DFT results

formula; symmetry; case; functional; remark; result
Cu2NbVO6; R3; [0001] axis strained uniaxially by -4.5%; DFT (PBEsol); doubtful; orientationally averaged effective hole mass (harmonic average) 2.447 m_e
CaV2O6 (calcium metavanadate); C2/m; under uniaxial strain of -1.5% in the [010] direction, other dimensions fixed; DFT-LDA; -; orientationally averaged effective hole mass (harmonic average) 3.052 m_e
MgPb4S3Se2; R3m; -; SCAN+rVV10; -; orientationally averaged effective hole mass (harmonic average) 0.856 m_e
ordered Mg1.5Zn1.5P2; P-43m; -; DFT (PBEsol); -; orientationally averaged effective hole mass (harmonic average) 0.248 m_e
C5H4N2O2; P2_1/m; -; HSE06+D3(BJ); doubtful; orientationally averaged effective hole mass (harmonic average) 6.685 m_e
AgPO3 (silver metaphosphate); R-3; at the lattice parameters of AgVO3; revTPSS; doubtful: the gap is so narrow that the bands may be inverted; orientationally averaged effective hole mass (harmonic average) 1.499 m_e
TaVO5; Pmc2_1; (001) biaxial strain, ε∥ = +4.5%, ε⊥ = 0; LAK; doubtful; orientationally averaged effective hole mass (harmonic average) 5.489 m_e
BeZn3Se4; P-43m; [001] axis strained uniaxially by -1.5%; DFT (PBEsol); -; "orientationally averaged effective hole mass (harmonic average) 0.341 m_e; E_strained − E_unstrained 0.929 meV/atom; uniaxial stress σ (positive in tension) -0.843 GPa"
Ba2NbIrO6; Fm-3m; -; hybrid DFT (HSE06); doubtful; orientationally averaged effective hole mass (harmonic average) 1.670 m_e
RbK4AuAs2; R-3m; -; HLE16; doubtful; orientationally averaged effective hole mass (harmonic average) 1.443 m_e
Ba4SnGe3O12; P1; (001) biaxial strain, ε∥ = +2%, ε⊥ = 0; DFT (r2SCAN); -; "orientationally averaged effective hole mass (harmonic average) 3.355 m_e; ⟨σ∥⟩ (tension positive) 2.446 GPa"
CsRbK4I6; C2/m; -; BEEF-vdW; -; orientationally averaged effective hole mass (harmonic average) 1.234 m_e
C2H6Se2; P2_12_12_1; -; r2SCAN+D3(BJ); doubtful; orientationally averaged effective hole mass (harmonic average) 2.664 m_e
ZrTiO4; Pmmm; -2.4% uniaxial strain along [010]; DFT-LDA; -; orientationally averaged effective hole mass (harmonic average) 2.029 m_e
CF3I; Cmce; 0.5 GPa; r2SCAN+rVV10; -; orientationally averaged effective hole mass (harmonic average) 1.549 m_e
P4SO6; P2_1/c; -; DFT-LDA; -; orientationally averaged effective hole mass (harmonic average) 1.057 m_e
ordered CdSe0.75Te0.25; Cm; (100) in-plane biaxial strain of -1.2%; DFT (r2SCAN); -; "orientationally averaged effective hole mass (harmonic average) 0.268 m_e; E_strained − E_unstrained 2.506 meV/atom; ⟨σ∥⟩ (tension positive) -0.961 GPa"
Ag3AlGa2S6; P31c; -; DFT (r2SCAN); -; "orientationally averaged effective hole mass (harmonic average) 0.610 m_e; median energy of optical excitations 5.279 eV; E_rel (reference: P31m ordering, 67% unlike pairs) -0.051 meV/atom"
GaAl3B2N6; P3m1; 10 GPa; DFT (r2SCAN); -; orientationally averaged effective hole mass (harmonic average) 0.832 m_e
CaB2O3F2; P31m; at the lattice parameters of SrB2O3F2; TASK; doubtful; orientationally averaged effective hole mass (harmonic average) 1.948 m_e
AlTaO4 (aluminum tantalate); P1; -; DFT (r2SCAN); doubtful; orientationally averaged effective hole mass (harmonic average) 2.977 m_e
ZnBH5; C2/c; -; DFT (PBEsol); doubtful; orientationally averaged effective hole mass (harmonic average) 0.969 m_e
Ag4SiGeS6; P1; [100] axis strained uniaxially by -2%; DFT (PBEsol); -; "orientationally averaged effective hole mass (harmonic average) 0.559 m_e; E_strained − E_unstrained 1.474 meV/atom; uniaxial stress σ (positive in tension) -1.044 GPa"
Y2InGaC2O2; P3m1; -; DFT (PBEsol); -; "orientationally averaged effective hole mass (harmonic average) 0.559 m_e; Voigt–Reuss–Hill shear modulus 79.27 GPa; VRH Young's modulus 201.1 GPa; C11 273.9 GPa; C12 78.24 GPa"
Na2GaH5; P4/mmm; at the lattice parameters of Na2AlH5; DFT (r2SCAN); -; orientationally averaged effective hole mass (harmonic average) 0.759 m_e
Y4N2STeSe; P-1; P-1 ordered phase, 80% dissimilar pairs; DFT-LDA; -; orientationally averaged effective hole mass (harmonic average) 0.446 m_e
GeBi2Sb2S7; P3m1; -; rev-vdW-DF2; -; orientationally averaged effective hole mass (harmonic average) 0.418 m_e
GeI2 (germanium diiodide); P6_3mc; at the lattice parameters of GeAt2; MS2; -; orientationally averaged effective hole mass (harmonic average) 1.686 m_e
GaAlS3; Cmc21; -; rev-vdW-DF2; -; orientationally averaged effective hole mass (harmonic average) 0.785 m_e
monoclinic Ga2S3; Cc; +3.6% biaxial strain in the (001) plane, other dimensions held; DFT (PBEsol); -; "orientationally averaged effective hole mass (harmonic average) 1.302 m_e; E_strained − E_unstrained 9.770 meV/atom; ⟨σ∥⟩ (tension positive) 2.063 GPa"
Mg2SnSiAs4; I-4; +1% biaxial strain in the (100) plane; DFT (PBEsol); -; "orientationally averaged effective hole mass (harmonic average) 0.206 m_e; median energy of optical excitations 3.476 eV; E_strained − E_unstrained 1.110 meV/atom; ⟨σ∥⟩ (tension positive) 0.702 GPa"
ZrTiGe2O8; I-4; (001) in-plane biaxial strain of +2.4%; optB88-vdW; -; orientationally averaged effective hole mass (harmonic average) 1.015 m_e